DFT results

With DFT (r2SCAN), we obtain for the point defect Mn_In (site 2 of 2) in indium vanadate-I (1 in every 4 substituted) a theoretical largest energy gap near the Fermi level of 1.008 eV and a theoretical E_gap (HOMO-LUMO) of 0.743 eV.
Calculations on the sodium lanthanum yttrium telluride Na2LaYTe4 (P2/m, no. 10) with DFT-PBEsol yield a mean atomic volume of 32.1 Å³/atom.
Calculations on the (010) surface plane of potassium sodium phosphide KNa2P (Pmmn, no. 59) (d_slab = 12.8 Å) with DFT (r2SCAN) yield a valence band maximum below the vacuum level of 2.65 eV.
With DFT (LDA), we obtain for intermetallic Zr4RhGa (100) (I422, no. 97) (d_slab = 16.6 Å) a workfunction of 3.12 eV.
With DFT-PBEsol, we obtain for the neutral point defect V_Al (site 2 of 3) in scandium aluminum nitride ScAlN2 (P4mm, no. 99) (supercell size: 48 atoms) (remark: doubtful) a total spin magnetic moment of the cell of 1.089 Bohr magnetons.
With DFT (r2SCAN), we obtain for the (11-20) surface plane of cesium lead thallium chloride CsPbTlCl6 (P312, no. 149) (d_slab = 3.6 Å) a surface energy σ of 0.14 J m⁻².
With r2SCAN+D3(BJ)+SOC, we obtain for Pt5Se8Te2 (P3m1, no. 156) a density of states within about 0.4 eV of the Fermi energy of 0.296 states/eV per atom.
With hybrid DFT (HSE06), we obtain for Ti2AlN MAX phase (10-10) (d_slab = 7.7 Å) a workfunction of 3.99 eV.
With DFT (r2SCAN), we obtain for the (11-20) surface plane of copper zinc arsenide CuZnAs (P6_3mc, no. 186) (d_slab = 8.2 Å) a theoretical energy gap of 0.46 eV.
Calculations on the point defect Sn_Al in intermetallic Mg3ZnAl3 (P6_3/m, no. 176) (1 in every 12 substituted) with hybrid DFT (HSE06) yield a density of states within about 0.4 eV of the Fermi energy of 0.347 states/eV per atom.
With DFT-PBEsol, we obtain for the neutral point defect V_S (site 3 of 3) in Cd3Zn3TeS3Se2 (Cm, no. 8) (36-atom supercell, referenced to the pure elements) (remark: doubtful: it relaxed to a cell whose proportions differ from the given one's by over 8%) a defect formation energy of 2.48 eV.
With hybrid DFT (HSE06), we obtain for the (110) surface of TaNbMoMn (F-43m) (4.4 Å film) (remark: doubtful) a density of states within about 0.2 eV of the Fermi energy of 0.837 states/eV per atom.
Calculations on the neutral point defect V_In (site 1 of 3) in intermetallic Sc3In5 (Cmmm, no. 65) (supercell size: 32 atoms) with r2SCAN+SOC yield a density of states within about 0.4 eV of the Fermi energy of 0.599 states/eV per atom.
Calculations on intermetallic MoCu (110) (P4/mmm, no. 123) (d_slab = 9.1 Å) with DFT (r2SCAN) yield a theoretical energy gap of 0.00 eV.
Calculations on Al substituting for Zn in Mg3AuZn2 (P4/mmm) (1 in 8) with PET-OMat-S (machine-learned potential) yield a substitution energy E_sub of 0.31 eV.
Calculations on LiNd2O3H (010) (Immm, no. 71) (d_slab = 7.3 Å) with DFT-PBEsol yield a workfunction of 2.98 eV.
With vdW-DF-C09, we obtain for the (110) surface of TiMnFeCo (F-43m) (8.1 Å film) (remark: doubtful) a magnetic moment of 1.29 μB per atom.
Calculations on a 2D sheet of ZrSnS2Se2 (Cm, no. 8) (1 layer thick) with DFT (r2SCAN) yield a theoretical energy gap of 0.16 eV.
Calculations on a neutral P-on-Ga antisite (site 1 of 4) in InGa3P3As (Cm) (32-atom cell, from the pure elements) with SevenNet-l3i5 (machine-learned potential) yield a defect formation energy of 1.83 eV.
With DFT-PBEsol, we obtain for the point defect Sn_Ru in B2 ruthenium aluminide (Pm-3m, no. 221) (1 in every 16 substituted) a density of states within about 0.4 eV of the Fermi energy of 0.636 states/eV per atom.
With DFT (r2SCAN), we obtain for Cd2OS (110) (I-42d, no. 122) (d_slab = 7.7 Å) a surface energy σ of 0.62 J m⁻².
Calculations on intermetallic RuRhCo3 (Cm, no. 8) with PET-OMat-S (machine-learned potential) yield a mean atomic volume of 12.0 Å³/atom.
With DFT (r2SCAN), we obtain for intermetallic V6RhNi (Pm-3, no. 200) a density of states within about 0.4 eV of the Fermi energy of 1.036 states/eV per atom, a Voigt–Reuss–Hill shear modulus of 106.3 GPa, a polycrystalline Young's modulus (Hill) of 275.3 GPa, a stiffness matrix element C11 of 410.0 GPa, a stiffness matrix element C12 of 130.2 GPa and a stiffness matrix element C44 of 88.41 GPa.
Calculations on the neutral point defect V_Pd in intermetallic Pt2Pd (I4/mmm, no. 139) (supercell size: 27 atoms) with hybrid DFT (HSE06) yield a density of states within about 0.4 eV of the Fermi energy of 1.040 states/eV per atom.